compound; system; method; length of the shortest adsorbate-to-surface F-Ir bond [Å]
F adatom on clean Ir(111); areal density of adsorbates: 0.98 nm⁻²; r2SCAN+rVV10; 1.94